Computed values

Within GGA-PBE, W3Pd2GeSi3 (Fmm2) is found to have a mean nearest-neighbour (NN) distance of palladium for a coordination number of 10 of 2.756 Å.